r²SCAN+U shifted to the HSE06 gap run on MgGe4V2O12 (No. 1) finished: static index of refraction (electronic only) = 1.82, clamped-ion dielectric permittivity ε(∞) = 3.31, RI at 589 nm = 1.85, long-wavelength birefringence = 0.039, optical anisotropy Δn (589 nm) = 0.045, Abbe number Vd = 36
r²SCAN shifted to the HSE06 gap run on MgGaAlF6 (No. 149) finished: static index of refraction (electronic only) = 1.50, clamped-ion dielectric permittivity ε(∞) = 2.24, RI at 589 nm = 1.52, long-wavelength birefringence = 0.003, optical anisotropy Δn (589 nm) = 0.006, Abbe number Vd = 36
r²SCAN+rVV10 shifted to the HSE06 gap run on Cs2VPoSe2 (No. 12) finished: static index of refraction (electronic only) = 2.27, clamped-ion dielectric permittivity ε(∞) = 5.15, RI at 589 nm = 2.58, long-wavelength birefringence = 0.429, optical anisotropy Δn (589 nm) = 0.796, E_onset (direct absorption, α = 1/μm) = 1.98 eV
r²SCAN+U shifted to the HSE06 gap run on Na2ScCrF8 (Cmmm) finished: static index of refraction (electronic only) = 1.45, clamped-ion dielectric permittivity ε(∞) = 2.09, RI at 589 nm = 1.46, long-wavelength birefringence = 0.075, optical anisotropy Δn (589 nm) = 0.078, Abbe number Vd = 73
r²SCAN+U shifted to the HSE06 gap run on Mn3Cr2V(PO4)6 (No. 1) finished: static index of refraction (electronic only) = 2.04, clamped-ion dielectric permittivity ε(∞) = 4.14, RI at 589 nm = 2.00, long-wavelength birefringence = 0.036, optical anisotropy Δn (589 nm) = 0.140, E_onset (direct absorption, α = 1/μm) = 1.44 eV
r²SCAN+rVV10 shifted to the HSE06 gap run on NaSbTeS (No. 160) finished: static index of refraction (electronic only) = 3.48, clamped-ion dielectric permittivity ε(∞) = 12.1, RI at 589 nm = 4.85, long-wavelength birefringence = 0.462, optical anisotropy Δn (589 nm) = 1.169, E_onset (direct absorption, α = 1/μm) = 1.96 eV
r²SCAN shifted to the HSE06 gap run on K2ZnZr2F12·6H2O (No. 14) finished: static index of refraction (electronic only) = 1.45, clamped-ion dielectric permittivity ε(∞) = 2.11, RI at 589 nm = 1.46, long-wavelength birefringence = 0.019, optical anisotropy Δn (589 nm) = 0.020, Abbe number Vd = 88
r²SCAN+U shifted to the HSE06 gap run on Mn2(PO4)Cl (No. 33) finished: static index of refraction (electronic only) = 1.73, clamped-ion dielectric permittivity ε(∞) = 3.00, RI at 589 nm = 1.75, long-wavelength birefringence = 0.016, optical anisotropy Δn (589 nm) = 0.018, Abbe number Vd = 50
r²SCAN+rVV10 shifted to the HSE06 gap run on Cs2U2S5 (Cmce) finished: static index of refraction (electronic only) = 2.48, clamped-ion dielectric permittivity ε(∞) = 6.13, RI at 589 nm = 2.99, long-wavelength birefringence = 0.338, optical anisotropy Δn (589 nm) = 0.889, E_onset (direct absorption, α = 1/μm) = 2.11 eV
r²SCAN shifted to the HSE06 gap run on RbCaP3O9 (No. 188) finished: static index of refraction (electronic only) = 1.52, clamped-ion dielectric permittivity ε(∞) = 2.32, RI at 589 nm = 1.53, long-wavelength birefringence = 0.025, optical anisotropy Δn (589 nm) = 0.026, Abbe number Vd = 82
r²SCAN shifted to the HSE06 gap run on CaMg2NpO6 (No. 146) finished: static index of refraction (electronic only) = 1.95, clamped-ion dielectric permittivity ε(∞) = 3.80, RI at 589 nm = 1.99, long-wavelength birefringence = 0.019, optical anisotropy Δn (589 nm) = 0.020, Abbe number Vd = 31
r²SCAN+rVV10 shifted to the HSE06 gap run on NaGaSn2Br6 (No. 146) finished: static index of refraction (electronic only) = 2.17, clamped-ion dielectric permittivity ε(∞) = 4.71, RI at 589 nm = 2.32, long-wavelength birefringence = 0.042, optical anisotropy Δn (589 nm) = 0.057, Abbe number Vd = 9.4
r²SCAN+rVV10 shifted to the HSE06 gap run on CsCaPuBr6 (No. 163) finished: static index of refraction (electronic only) = 1.64, clamped-ion dielectric permittivity ε(∞) = 2.69, RI at 589 nm = 1.66, long-wavelength birefringence = 0.012, optical anisotropy Δn (589 nm) = 0.013, Abbe number Vd = 45
r²SCAN+rVV10 shifted to the HSE06 gap run on BaMgSbF (No. 129) finished: static index of refraction (electronic only) = 2.62, clamped-ion dielectric permittivity ε(∞) = 6.86, RI at 589 nm = 2.94, long-wavelength birefringence = 0.102, optical anisotropy Δn (589 nm) = 0.177, E_onset (direct absorption, α = 1/μm) = 2.74 eV
r²SCAN+U shifted to the HSE06 gap run on TiPO4 (No. 62) finished: static index of refraction (electronic only) = 1.78, clamped-ion dielectric permittivity ε(∞) = 3.18, RI at 589 nm = 1.82, long-wavelength birefringence = 0.088, optical anisotropy Δn (589 nm) = 0.095, Abbe number Vd = 22
r²SCAN+rVV10 shifted to the HSE06 gap run on Cs2AgP (Cmcm) finished: static index of refraction (electronic only) = 2.56, clamped-ion dielectric permittivity ε(∞) = 6.56, RI at 589 nm = 3.14, long-wavelength birefringence = 0.305, optical anisotropy Δn (589 nm) = 0.839, E_onset (direct absorption, α = 1/μm) = 1.83 eV
r²SCAN shifted to the HSE06 gap run on Sb2(SO4)3 (No. 14) finished: static index of refraction (electronic only) = 1.82, clamped-ion dielectric permittivity ε(∞) = 3.32, RI at 589 nm = 1.85, long-wavelength birefringence = 0.011, optical anisotropy Δn (589 nm) = 0.013, Abbe number Vd = 37
r²SCAN+U shifted to the HSE06 gap run on ZnCrAsO6 (No. 102) finished: static index of refraction (electronic only) = 3.23, clamped-ion dielectric permittivity ε(∞) = 10.5, RI at 589 nm = 2.92, long-wavelength birefringence = 0.252, optical anisotropy Δn (589 nm) = 0.219, E_onset (direct absorption, α = 1/μm) = 1.34 eV
r²SCAN shifted to the HSE06 gap run on K2Cm2Ti3O10 (No. 139) finished: static index of refraction (electronic only) = 2.14, clamped-ion dielectric permittivity ε(∞) = 4.56, RI at 589 nm = 2.20, long-wavelength birefringence = 0.045, optical anisotropy Δn (589 nm) = 0.042, Abbe number Vd = 26
r²SCAN+rVV10 shifted to the HSE06 gap run on BaYCuSe3 (No. 63) finished: static index of refraction (electronic only) = 2.55, clamped-ion dielectric permittivity ε(∞) = 6.52, RI at 589 nm = 2.75, long-wavelength birefringence = 0.074, optical anisotropy Δn (589 nm) = 0.089, E_onset (direct absorption, α = 1/μm) = 2.50 eV
r²SCAN shifted to the HSE06 gap run on TlCuZrSeS2 (Cmcm) finished: static index of refraction (electronic only) = 3.00, clamped-ion dielectric permittivity ε(∞) = 9.03, RI at 589 nm = 3.53, long-wavelength birefringence = 0.322, optical anisotropy Δn (589 nm) = 0.981, E_onset (direct absorption, α = 1/μm) = 1.40 eV